Calculations on the gas-phase reaction Hf(NEt2)(OMe)3 → HfH(OMe)3 + EtN=CHMe with ωB97M-V//PBE0-D3(BJ) (remark: not checked against measurements) yield a heat of reaction at 298 K (ΔH, negative if exothermic) of 162.2 kJ/mol, a Gibbs free energy of reaction at 298 K and 1 bar of 110 kJ/mol, a Gibbs free energy of reaction at 500 K and 1 bar of 71 kJ/mol and a Gibbs free energy of reaction at 700 K and 1 bar of 32 kJ/mol.
Calculations on the gas-phase reaction MoCl5 + Si(CH3)(OSiH3)3 → Mo(CH3)Cl4 + SiCl(OSiH3)3 (second reactant: a molecular model of a methyl; surface modeled: a low-k organosilicate) with PW6B95-D3(BJ)//ωB97X-D3(BJ) (remark: not checked against measurements) yield a heat of reaction ΔH at 298 K of -4.8 kJ/mol.
With ωB97M(2)//PBE0-D3(BJ), we obtain for the gas-phase reaction Zn(N(CH3)2)(C2H5) → Zn(N(CH3)2) + C2H5 (remark: not checked against measurements) a ΔH$_{rxn}$ at 298 K of 297.4 kJ/mol.
Calculations on the gas-phase reaction La(iPr-fmd)3 + HF → LaF(iPr-fmd)2 + HiPr-fmd (iPr-fmd: N,N'-diisopropylformamidinato) with PBE0-D3(BJ) (remark: not checked against measurements) yield a heat of reaction at 298 K (ΔH, negative if exothermic) of -37.9 kJ/mol and a ΔS(298 K, 1 bar) for the reaction of 71 J/(mol K).
Calculations on the gas-phase reaction SbH2(SiH3) → SbH + SiH4 with PBE0-D3(BJ) (remark: not checked against measurements) yield a heat of reaction at 298 K (ΔH, negative if exothermic) of 129.8 kJ/mol and a ΔS(298 K, 1 bar) for the reaction of 111 J/(mol K).
With r2SCAN-D4//PBE0-D3(BJ), we obtain for the gas-phase reaction AlH(CH3)Cl → Al(CH3) + HCl (remark: the same calculation in ωB97M-V missed its lab check) a ΔH$_{rxn}$ at 298 K of 292.1 kJ/mol.
Calculations on the gas-phase reaction TiH(OMe)3 → Ti(OMe)2 + MeOH with r2SCAN-D4//PBE0-D3(BJ) (remark: not checked against measurements) yield a heat of reaction at 298 K (ΔH, negative if exothermic) of 290.1 kJ/mol.
With ωB97M-V//PBE0-D3(BJ), we obtain for the gas-phase reaction CH3NHCH2CH2N(CH3)CH3 → CH3N(CH2)CH3 + CH3NHCH2 (remark: not checked against measurements) a ΔH$_{rxn}$ at 298 K of 295.3 kJ/mol.
With PBE0-D3(BJ), we obtain for the gas-phase reaction N2 → 2 N (remark: not checked against measurements) a ΔH$_{rxn}$ at 298 K of 932.6 kJ/mol and a reaction entropy change, ΔS$_{r}$, at 298 K and 1 bar of 115 J/(mol K).
With PBE0-D3(BJ)//ωB97X-D3(BJ), we obtain for the gas-phase ligand exchange IrF6 + SiH3N(CH3)2 → Ir(N(CH3)2)F5 + SiH3F (remark: not checked against measurements; spin-contaminated; strong spin-orbit coupling is left out) a heat of reaction ΔH at 298 K of -247.7 kJ/mol.
Calculations on the gas-phase reaction Co(Me-amd)2 → CoH(Me-amd) + CH3NC(CH3)NCH2 (Me-amd: N,N'-dimethylacetamidinate) with RPBE//PBE0-D3(BJ) (remark: not checked against measurements; a ground state's spin is unsure) yield a ΔH$_{rxn}$ at 298 K of 212.2 kJ/mol.
Calculations on the gas-phase reaction WOCl → WCl + O with CCSD(T)//PBE0-D3(BJ) (remark: not checked against measurements) yield a ΔH$_{rxn}$ at 298 K of 733.7 kJ/mol.